Computed values

An O atom (bonded to 1 In and 2 Ga; 2.97 Å from the defect) at an O vacancy holding two H (charge +2; as one H on metal and a hydroxyl; the missing O was bonded to 2 Ga and 1 Zn; nearest metals Ga at 1.7 Å, Ga at 1.9 Å, In at 4.0 Å, Ga at 4.0 Å and Zn at 4.2 Å) in underdense amorphous InGaZnO₄ of density 5.24 g/cm³ was studied in LAK on r2SCAN geometries (remark: such values missed their lab check; a learned potential made the glass), where its ¹⁷O C_Q equals 4.39 MHz.